Computed values

Q: What does GGA-PBEsol give for a (001)-oriented surface of Ta3GeSi5 [C2, monoclinic] (6.6 Å film)?
A: The electronic density of states near the Fermi level (within about 0.2 eV) is 0.746 states/eV per atom.

Task: estimate the GGA-PBE result for Fe2Ni [P-3m1, trigonal].
Answer: electronic density of states near the Fermi level (within about 0.2 eV) 1.240 states/eV per atom, mean Fermi velocity ⟨v_F⟩ 2.683 10⁵ m/s, spin polarisation in the vicinity of the Fermi level -48.68 % and maximum site-projected spin moment 2.452 Bohr magnetons